When an O atom (bonded to 2 In and 1 Ga; 3.04 Å from the defect) at an O vacancy (charge 0; the missing O was bonded to 2 Ga and 1 Zn; nearest metals Ga at 1.4 Å, Ga at 1.5 Å, Zn at 2.8 Å, In at 2.9 Å and In at 3.4 Å) in amorphous InGaZnO4 is calculated with r2SCAN meta-GGA (remark: not checked against measurements; a learned potential made the glass; includes a lasting rearrangement of the glass; with the core hole its sign may differ), the initial-state O 1s binding-energy shift (relative to its element's mean in the defect-free film) is -0.45 eV and the initial-state O 1s binding-energy shift (relative to the same atom without the defect) is 0.08 eV.